Computed values

crystal  symmetry  system  theory  remark  result
InGaY4Sb6  Cm  -  GGA-PBEsol  -  density of states within about 0.4 eV of the Fermi energy 0.220 states/eV per atom
Mn6GaSn2Si3  Cmmm  at 16 GPa  HSE03  doubtful: the cell isn't fully relaxed  density of states within about 0.4 eV of the Fermi energy 0.396 states/eV per atom; spin polarisation in the vicinity of the Fermi level -43.08 %; max. atomic spin moment m_s 2.975 Bohr magnetons
Ca2AgPtIn4  Amm2  -  r²SCAN  -  density of states within about 0.4 eV of the Fermi energy 0.358 states/eV per atom; maximum zone-centre vibrational frequency of the computational cell 186.2 1/cm; ΔE_mix vs. Cmcm CaPtIn2 and Cmcm CaAgIn2 12.79 meV atom⁻¹
Ge3La2S6  R3m  -  rVV10  -  density of states within about 0.4 eV of the Fermi energy 0.296 states/eV per atom; modulus of rigidity (Hill average) 15.42 GPa; Young's modulus (Voigt–Reuss–Hill average) 39.67 GPa; c11 62.67 GPa; c12 27.47 GPa; c13 17.33 GPa